Calculated properties

| compound | symmetry | case | functional | remark | work function [eV] | expt. |
|---|---|---|---|---|---|---|
| Nb2Co | - | (101) film, about 10 Å thick, with Mn for the outermost Co | SG4 | - | 4.10 | - |
| Hf3Ni2Si4(010) slab | C2/m | 7.8-Å-thick slab | HSE06 | - | 4.42 | - |
| Co3PdNi2(110) slab | P4/mmm | 7.1-Å-thick slab | HISS | doubtful: the cells may be in different spin or electronic states, so their differences needn't come from the stated change | 4.27 | - |
| CaYSeS(11-20) slab | R3m | 4.0-Å-thick slab | LDA | - | 2.88 | - |
| Zr8Au(001) slab | I4/mmm | 8.4-Å-thick slab | r2SCAN+SOC | - | 3.58 | - |
| Sc5Co4Pd(101) slab | P4/mmm | 9.1-Å-thick slab | PBEsol | - | 3.65 | - |
| SnMoSe3Te | Pm | sheet, 2 layers | r²SCAN | doubtful | 5.57 | - |
| VIr2Al8(001) slab | Immm | 16.6-Å-thick slab | r²SCAN | - | 4.71 | - |
| Zr3CoBi(100) slab | P2_1/m | 13.5-Å-thick slab | r²SCAN | - | 3.66 | - |
| TiNb10 | C2/m | (001) surface, 18.5 Å film | r2SCAN+D3(BJ)-ATM | - | 3.69 | - |
| Si7C(100) slab | I-42m | 12.9-Å-thick slab | PBEsol | - | 4.82 | - |
| Zn2Al7(10-10) slab | P-31m | 4.2-Å-thick slab | PBEsol | - | 4.35 | - |
| TaRu5Si4(110) slab | P4/mmm | 6.2-Å-thick slab | PBEsol | - | 4.84 | - |
| Rh2CoSe6(110) slab | C2/m | 14.3-Å-thick slab | HSE06 | - | 5.39 | - |
| SrPd2Au4(100) slab | I4/mmm | 7.0-Å-thick slab | PBEsol | - | 4.60 | - |
| NbMo2(10-10) slab | P-3m1 | 7.8-Å-thick slab | r²SCAN | - | 3.93 | - |
| W5Mo3 | R32 | (10-10) surface, 6.1 Å film | PBEsol | - | 4.54 | - |
| Mg3Ir2PdIn3(10-10) slab | P-62m | 19.9-Å-thick slab | r2SCAN+SOC | - | 4.16 | - |
| CuFeSb | - | (11-20) thin film, ~8 Å thick | HSE06 | doubtful | 4.47 | - |
| RuRhPtAl3(010) slab | Amm2 | 4.2-Å-thick slab | r²SCAN | - | 4.87 | - |
| EuFe2P2(101) slab | I4/mmm | 3.5-Å-thick slab | PBEsol | - | 4.63 | - |
| AgIn4 | I4/m | (110) surface, 14.6 Å film | optB88-vdW | doubtful: the cells may differ in a second way, such as a distortion that only some of them made, so their differences needn't come from the stated change | 4.21 | - |
| ZrTiAg | - | (100) thin film, thickness ~9 Å, Cu replacing the outermost Ag atoms | r²SCAN | doubtful | 3.61 | - |
| hcp Ag(10-11) slab | - | 8.8-Å-thick slab | HSE06 | - | 4.21 | Ag (phase not stated): work function = 4.6 eV (polycrystal, Richardson value with fitted prefactor, thermionic emission) |
| K2TcCl6 | - | (111) thin film, thickness ~11 Å, Ag replacing the outermost K atoms | PBEsol | - | 6.03 | - |
| CoSi(100) slab | Pnma | 5.3-Å-thick slab | HSE06 | doubtful | 4.90 | CoSi (P213): work function = 4.87 eV (polycrystal) |
| Ta3W5 | P4/mmm | (110) surface, 4.5 Å film | PBEsol | - | 4.72 | - |
| Y2ScRh3(101) slab | P4/mmm | 9.4-Å-thick slab | MS1 | - | 2.94 | - |
| TiPd2Sn | - | (100) thin film, ~8 Å slab cut parallel to {110} of the tetragonal parent structure, with Ni occupying the outermost Pd sites | HSE06 | doubtful | 4.14 | - |
| Pt3Ni4(010) slab | Immm | 7.1-Å-thick slab | r²SCAN | - | 5.06 | - |
| 2H-VS2 | P6_3/mmc | two-dimensional (2D) nanosheet, 2-layer stack | r2SCAN+rVV10 | - | 5.92 | - |
| TaCo4Ga3(100) slab | I4/mmm | 4.1-Å-thick slab | HISS | doubtful | 4.39 | - |